{"compound": "SrCu₂O₄", "space_group": "Pbcm", "method": "the RPA on two polymorphs (on r²SCAN's orbitals)", "RPA energy relative to the other polymorph [meV per atom]": 2}
{"compound": "Ni₄Al₃Ge", "space_group": "Im3̄m", "system": "neutral nickel vacancy defect", "method": "r²SCAN", "change in net magnetic moment per vacancy [Bohr magnetons]": 0.00}
{"compound": "CrMoAs₂₂Te₁₂Se₂₄", "space_group": "P1", "method": "r²SCAN+rVV10", "modulus of rigidity (G) [GPa]": 19, "Young's modulus (Y) [GPa]": 46}
{"compound": "CaNi₂O₃(O₂)", "space_group": "Pmmn", "method": "r²SCAN+U", "atomic volume [Å3/atom]": 12.8}